Mn3Al (space group I4/mmm) by r2SCAN -> G 71 GPa, E-modulus 173 GPa
RuIrZn6 (space group P-3m1), (20-21) surface by r2SCAN -> surface energy σ 1.37 J m⁻²
AgAl7F24 (space group No. 2) by r²SCAN0 -> theoretical electronic band gap 4.65 eV
HfTa2P (space group No. 63) by r2SCAN -> atomic volume 17.1 Å³ per atom
Zr6Al4N3 (space group Cmcm) by r2SCAN -> mass per unit volume 5.69 g/cm³, energy relative to competing phases 77 meV atom⁻¹, atomisation energy per atom 5.97 eV/atom, Fermi-level density of states 0.33 per eV per atom
Sr3As2O6 (space group No. 167) by r2SCAN -> theoretical electronic band gap 3.78 eV
NbNi(10-14) (space group No. 166) by r2SCAN -> E_vac − EF 4.29 eV
CuZn2ScO4 (space group No. 164) by r²SCAN+rVV10 -> atomic volume 12.1 Å³ per atom
FeNiSb6 (space group Pn-3), (301) surface, no spin by r2SCAN -> E_vac − EF 4.57 eV
MgNi2Si2 (space group No. 164) by HSE06 -> atomic volume 13.2 Å³ per atom
LuNi3Cu2(10-14) (space group No. 160), non-spin-polarized by r2SCAN -> surface energy σ 2.04 J m⁻²
Zn3TeSe2 (space group No. 156) by r2SCAN -> mass per unit volume 5.41 g/cm³, energy relative to competing phases 31 meV atom⁻¹, atomisation energy per atom 2.68 eV/atom
Ca2CdO3 (space group No. 12) by an optimally tuned hybrid (PBE-based, with a spin-orbit correction) -> theoretical direct–fundamental bandgap difference (optimally tuned hybrid functional) 0.27 eV
Ba3Sr2Sn4O13 (space group No. 63) by r²SCAN+rVV10 -> atomic volume 14.3 Å³ per atom
brucite Mg(OH)2 (space group P-3m1) by r2SCAN -> mass per unit volume 2.42 g/cm³, energy relative to competing phases -20 meV atom⁻¹, atomisation energy per atom 4.28 eV/atom [experiment: density 2.4 g/cm³ (293 K), cohesive energy 2005.9 kJ/mol (298 K)]
Li2SrBr4 (space group No. 2) by r2SCAN -> atomic volume 29.2 Å³ per atom
Sc3O (space group R-3m) by r2SCAN -> mass per unit volume 3.31 g/cm³, atomisation energy per atom 5.25 eV/atom, Fermi-level density of states 0.479 per eV per atom
Mo5ReAsTe7 (space group P-1) by r2SCAN -> atomic volume 25.8 Å³ per atom
HfSb5Se12 (space group No. 2) by r²SCAN+rVV10 -> magnetization M 0.00 μB per atom
Ir2GaAs (space group Pmn21) by r²SCAN+rVV10 -> G 53 GPa, E-modulus 146 GPa
Na2Sr3LaCuZn4Si5 (space group No. 186) by r²SCAN+rVV10 -> mass per unit volume 4.24 g/cm³, energy relative to competing phases 38 meV atom⁻¹, atomisation energy per atom 3.39 eV/atom, Fermi-level density of states 0.24 per eV per atom
orthorhombic AgInS2 by HSE06 -> theoretical electronic band gap 1.66 eV [experiment: band gap 1.96 eV (orthorhombic, single crystal)]
Ti5Sb6 (space group P-31c) by r2SCAN -> E_form -0.50 eV/atom
Tl2Cu2SnSe4 (space group No. 72) by r²SCAN+rVV10 -> magnetization M 0.00 μB per atom